A Cr_Ge center in diamond-cubic Ge [Fd3̄m, no. 227] (at the measured lattice, charge -1, spin 3/2, about C3v symmetry, nucleus: Ge with 4 Ge at 2.45 to 2.46 Å, 6.17 Å from the atom with the most spin, mean of 6 alike) was studied in r2SCAN on HSE06 geometries (remark: may be spin-contaminated; sensitive to the k-mesh; the isotropic part lacks core polarization), where its a_iso(⁷³Ge) equals 1.16 MHz and its anisotropic ⁷³Ge hyperfine coupling constant b (A∥ = a + 2b) equals 0.31 MHz.